Simulation summary

[CHGNet 0.3.0 (machine-learned potential)] MAX-phase Ti₂AlN, +0.5% biaxial strain in the (0001) plane (remark: without LO-TO splitting): ω_max(Γ) = 465 cm-1
[PBEsol+D3] ZnIn₂SnO₆ (space group R3) (remark: without LO-TO splitting): ω_max(Γ) = 608 cm-1
[PET-OMAD-S (machine-learned potential)] Ba₄AsBiO (space group I4mm) (remark: without LO-TO splitting): ω_max(Γ) = 281 cm-1
[DFT (PBEsol)] Ag₅In (space group P6̄2m) (remark: without LO-TO splitting): ω_max(Γ) = 170 cm-1
[DFT (r2SCAN)] AuRh (space group P6̄m2) (remark: without LO-TO splitting): ω_max(Γ) = 189 cm-1
[DFT (PBEsol)] Mg₃Zn₂O₅ (space group I4/mmm), +5.4% shear strain between [001] and [100] (remark: without LO-TO splitting): ω_max(Γ) = 608 cm-1
[DFT (LDA)] CaCu₂SiSe₄ (space group I4̄2m) (remark: without LO-TO splitting): ω_max(Γ) = 415 cm-1
[DFT (PBEsol)] Ca₂Pd₃ (space group Immm) (remark: without LO-TO splitting): ω_max(Γ) = 232 cm-1
[DFT (r2SCAN)] Lu₂Hf₂O₅Se₂ (space group I4/mmm), on the lattice of La2Hf2O5Se2 (remark: without LO-TO splitting): ω_max(Γ) = 798 cm-1
[DFT (r2SCAN)] InCrO₂ (space group R3̄m), +1.5% biaxial strain in the (11-20) plane, other dimensions held (remark: without LO-TO splitting): ω_max(Γ) = 580 cm-1
[hybrid DFT (HSE06)] ScTaO₄ (space group C2/c), -2.4% biaxial strain in the (001) plane (remark: without LO-TO splitting): ω_max(Γ) = 856 cm-1
[optB88-vdW] TaReS2Se2 (space group P3m1) (remark: without LO-TO splitting): ω_max(Γ) = 369 cm-1